Simulation summary

formula	space group	functional	remark	electron band mass [m_0]
CaBeSi2As4	I-4	TASK	doubtful	0.63